DFT results

* hydroxylated m-HfO2(-111) with 2.3 terminal OH, 2.3 bridging OH and 2.3 H2O per nm², C atom (in C6H18N3Sn; bonded to 3 H and N; one of 6 alike) of the adsorbed product of the step O-H* + Sn(NMe2)4 → O-Sn(NMe2)3* + HNMe2, surface coverage 0.76 nm⁻²: r2SCAN on r2SCAN+rVV10 geometries (remark: the product may have lower forms) Bader charge of C (ground state) 0.43 e, Bader charge of C (with the core hole, counting its charge) -0.76 e, adsorbate's gain of Bader electrons with the core hole (which overstates the charge transfer) 0.13, range of the initial-state C 1s shifts over the like atoms (highest less lowest) 0.29 eV
* bare Cu(111) surface, C atom (bonded to 3 H and C; one of 2 alike) of intact adsorbed 3-hexyne, surface coverage 0.67 nm⁻²: r2SCAN on r2SCAN+rVV10 geometries Bader charge of C (ground state) -0.03 e, Bader charge of C (with the core hole, counting its charge) -1.10 e, adsorbate's gain of Bader electrons with the core hole (which overstates the charge transfer) 0.45
* bare (111) face of Cu2O, C atom (in CH3; bonded to 3 H, and to O of the surface) of reacted AlMe2(OiPr) (split into C4H10AlO (on Cu and O) and CH3 (on O)), surface coverage 0.81 nm⁻²: r2SCAN on r2SCAN+rVV10 geometries (remark: another termination may be more stable; the surface is metastable, as it has a lower form; includes a rearrangement of the slab; other products may be lower; less sure, as electrons probably drifted into a level that the hole pulls down) Bader charge of C (with the core hole, counting its charge) -0.60 e, adsorbate's gain of Bader electrons with the core hole (which overstates the charge transfer) 0.61
* 4H-SiC [P6_3mc, No. 186], F–Ge defect pair (F_{C}–Ge_{Si}), 4H polytype, +3 charge state, C site with 4 Si neighbors at 1.88–1.90 Å and Si site with 4 C neighbors at 1.89–1.90 Å: DFT-r2SCAN Bader charge of C (one atom 2.3 Å from the defect's centre) -2.38 e, Bader charge of C (mean over 2 atoms 2.4 Å from the defect's centre) -2.38 e, Bader charge of Si (one atom 2.6 Å from the defect's centre) 2.83 e, Bader charge of Si (mean over 2 atoms 2.8 Å from the defect's centre) 2.71 e, Bader charge of C (mean over 2 atoms 3.2 Å from the defect's centre) -2.76 e, Bader charge of C (mean over 2 atoms 3.3 Å from the defect's centre) -2.75 e
* bare Rh(111) surface, C atom (bonded to 3 H and Si) of intact adsorbed SiMeCl3, surface coverage 1.01 nm⁻²: r2SCAN on r2SCAN+rVV10 geometries (remark: at best metastable, as a reacted form is lower) Bader charge of C (ground state) -0.79 e, Bader charge of C (with the core hole, counting its charge) -1.48 e, adsorbate's gain of Bader electrons with the core hole (which overstates the charge transfer) 0.39
* TiN [Fm-3m, No. 225], C_{i} migration, C substitutional on a N site by kick-out in the ground state, highest saddle of 3D migration, C coordinated by 2 N: DFT-r2SCAN Bader charge of C -0.23 e, Bader volume of C 6.1 Å³
* α-cristobalite SiO2(101) with 4.9 single silanols per nm², C atom (in C3H9ClSbSeSi; bonded to 3 H and Si; one of 3 alike) of the adsorbed product of the step O-SbCl2* + Se(SiMe3)2 → O-SbCl(Se(SiMe3))* + SiMe3Cl (earlier: SbCl3 binds at O-H and loses Cl as HCl), coverage 0.61 per nm²: r2SCAN on r2SCAN+rVV10 geometries (remark: the product may have lower forms; less sure, as electrons probably drifted into a level that the hole pulls down) Bader charge of C (with the core hole, counting its charge) -1.41 e, adsorbate's gain of Bader electrons with the core hole (which overstates the charge transfer) 0.09
* Ir(111) with a quarter monolayer of O adsorbed at fcc hollows in a (2×2) pattern, C atom (bonded to 3 H and Si) of intact adsorbed SiMeCl3, surface coverage 0.98 nm⁻²: r2SCAN on r2SCAN+rVV10 geometries (remark: at best metastable, as a reacted form is lower) Bader charge of C (ground state) -0.78 e, Bader charge of C (with the core hole, counting its charge) -1.45 e, adsorbate's gain of Bader electrons with the core hole (which overstates the charge transfer) 0.26
* bare W(110) surface, C atom (in C5H13O2Si; bonded to 3 H and C) of reacted Si(nPr)(OMe)3 (split into C5H13O2Si (on W) and CH3O (on W)), surface coverage 0.67 nm⁻²: r2SCAN on r2SCAN+rVV10 geometries (remark: other products may be lower) Bader charge of C (ground state) 0.07 e
* unfunctionalized (10-10) face of ZnO in the wurtzite structure, C atom (bonded to 3 H and O) of intact adsorbed MeOH, surface coverage 0.75 nm⁻²: r2SCAN on r2SCAN+rVV10 geometries Bader charge of C (ground state) 0.41 e, Bader charge of C (with the core hole, counting its charge) -0.61 e, adsorbate's gain of Bader electrons with the core hole (which overstates the charge transfer) 0.15
* TaN(100) (cubic, clean, distorted), C atom (bonded to H and 2 C, and to Ta of the surface; C-C 1.45 to 1.46 Å, C-surface Ta 2.36 Å; one of 2 alike) of intact adsorbed CoCp2, surface coverage 0.65 nm⁻²: r2SCAN on r2SCAN+rVV10 geometries (remark: the thin slab distorts; the surface is metastable, as it has a lower form; partly dissociated, with a bond stretched by over 18%) Bader charge of C (ground state) -0.22 e, Bader charge of C (with the core hole, counting its charge) -1.24 e, adsorbate's gain of Bader electrons with the core hole (which overstates the charge transfer) 0.74, range of the initial-state C 1s shifts over the like atoms (highest less lowest) 0.09 eV
* bare Mo(110) surface, C atom (bonded to 2 H and O, and to 2 Mo of the surface) of intact adsorbed HCHO, surface coverage 0.89 nm⁻²: r2SCAN on r2SCAN+rVV10 geometries Bader charge of C (ground state) 0.03 e, Bader charge of C (with the core hole, counting its charge) -0.73 e, adsorbate's gain of Bader electrons with the core hole (which overstates the charge transfer) 0.68
* bare Al(111) surface, C atom (in C5O5W; bonded to O and W; one of 5 alike) of the adsorbed product of the step W(CO)6 → W(CO)5* + CO*, surface coverage 0.91 nm⁻²: r2SCAN on r2SCAN+rVV10 geometries (remark: the product may have lower forms) Bader charge of C (ground state) 0.74 e, Bader charge of C (with the core hole, counting its charge) 0.09 e, adsorbate's gain of Bader electrons with the core hole (which overstates the charge transfer) 0.95
* bare Pt(111) surface, C atom (in C6H14NSi; bonded to H, N and 2 C; one of 2 alike) of reacted SiH3(NiPr2) (split into C6H14NSi (on Pt) and 3 × H (on Pt)), surface coverage 0.94 nm⁻²: r2SCAN on r2SCAN+rVV10 geometries (remark: other products may be lower; a charge-transfer final state, so the main line may lie higher) Bader charge of C (with the core hole, counting its charge) -0.72 e, adsorbate's gain of Bader electrons with the core hole (which overstates the charge transfer) 0.46
* amorphous InGaZnO4 with 6.9 OH per nm², C atom (in C2H7O3Sn; bonded to 3 H and O; one of 2 alike) of the adsorbed product of the step O-Sn(OMe)3* + H2O → O-Sn(OH)(OMe)2* + MeOH (earlier: Sn(OMe)4 monomer binds at O-H and loses OMe as MeOH), coverage 0.86 per nm²: r2SCAN on r2SCAN+rVV10 geometries (remark: one small patch, and a learned potential made the glass; the surface is metastable, as it has a lower form; the product may have lower forms) Bader charge of C (ground state) 0.53 e, Bader charge of C (with the core hole, counting its charge) -0.58 e, adsorbate's gain of Bader electrons with the core hole (which overstates the charge transfer) 0.16
* bare Ta(110), C atom (in C5H12AlO; bonded to 2 H and Al, and to 3 Ta of the surface) of reacted AlMe2(OiPr) (split into C5H12AlO (on Ta) and H (on Ta)), coverage 0.81 per nm²: r2SCAN on r2SCAN+rVV10 geometries (remark: other products may be lower) Bader charge of C (ground state) -1.26 e, Bader charge of C (with the core hole, counting its charge) -1.58 e, adsorbate's gain of Bader electrons with the core hole (which overstates the charge transfer) 0.70